Relaxed structures from a DFT study of the etch step HBr(g) → Br (on 2 Zn) + H (on 1 O) (HBr splitting its H-Br bond, starting over Ga and O) on bare amorphous InGaZnO4

They can include metastable forms and reference structures, such as a clean host or a free molecule. Learned potentials proposed many of the starting structures, and made any amorphous part.

A slab (BrGa12H7In12O51Zn12), relaxed in r2SCAN+rVV10 with the first 49 atoms held:
95
Lattice="10.829 0 0 0.3179 10.7511 0 0 0 27.5" pbc="T T F"
H 6.159 1.301 6.038
H 9.985 6.903 6
O 6.706 1.677 6.732
H 1.831 8.44 6.737
O 10.09 6.826 6.95
O 8.868 9.608 7.05
H 6.772 5.285 7.134
O 2.513 8.651 7.381
H 3.297 10.146 7.561
Zn 3.717 7.121 7.902
Zn 6.086 3.032 8.03
O 6.423 4.947 7.963
O 2.601 5.678 8.016
In 7.698 0.346 8.124
Zn 0.766 6.134 8.088
Ga 9.493 8.29 8.071
O 3.888 10.652 8.162
O 5.386 7.717 8.442
O 4.489 2.702 9.114
O 0.259 7.92 9.051
O 1.716 3.176 9.243
Zn 1.709 9.127 9.236
Ga 4.83 9.322 9.173
O 7.258 2.042 9.269
In 2.622 1.39 9.402
H 9.552 5.044 9.396
O 10.501 5.272 9.447
O 6.345 10.305 9.376
O 8.415 7.617 9.45
In 3.377 4.463 9.578
In 6.727 6.307 9.645
O 9.246 10.389 9.787
O 0.994 0.127 9.881
O 3.435 8.629 10.243
In 5.629 1.426 10.6
O 8.09 4.944 10.619
O 4.987 5.459 10.582
Ga 10.218 0.599 10.681
O 9.913 2.411 10.734
Zn 8.079 2.971 10.749
In 10.23 7.105 10.838
In 7.68 9.351 10.783
In 0.573 3.853 10.89
O 3.678 0.929 11.12
O 2.184 5.177 11.183
Zn 4.381 7.154 11.381
O 6.287 7.765 11.385
O 6.467 2.804 11.964
Zn 2.419 8.977 11.968
O 0.57 8.475 11.918
O 6.603 0.1 11.963
O 10.421 5.549 12.199
Zn 5.716 4.577 12.296
O 1.524 2.489 12.401
Ga 8.689 5.012 12.434
O 8.754 8.318 12.388
O 10.006 0.332 12.539
Ga 2.921 1.27 12.796
O 3.19 7.305 12.897
Ga 10.23 9.305 13.06
In 2.386 5.362 13.224
O 7.167 5.716 13.176
Ga 7.077 7.565 13.19
O 8.999 3.388 13.251
O 2.812 10.277 13.282
In 6.4 1.255 13.6
In 10.699 2.1 13.633
O 4.293 4.599 13.613
O 4.348 1.709 13.881
O 5.683 8.58 14.012
Zn 3.823 8.501 14.328
O 1.219 4.616 14.755
O 6.538 2.929 14.912
Ga 4.701 3.302 14.86
O 10.645 9.551 14.861
O 1.398 1.504 15.012
Ga 8.284 3.354 15.009
O 7.913 7.82 15.026
Zn 1.874 10.421 15.034
O 7.507 10.709 15.061
Zn 9.031 0.124 15.374
O 9.427 1.947 15.367
Ga 6.673 9.144 15.47
O 2.474 8.735 15.65
O 8.926 4.905 15.698
Zn 0.812 8.016 15.809
Ga 10.776 5.004 16.106
In 1.979 3.051 16.268
Ga 8.552 6.659 16.282
O 3.923 3.335 16.448
O 10.446 6.805 16.396
O 0.51 3.86 17.346
Br 5.457 9.193 17.401
O 7.839 6.714 17.901
H 7.012 7.202 17.966
